Calculated properties

We ran DFT-PBEsol on MgHgO2 [R-3m] and found that its bulk modulus B0 is 105 GPa.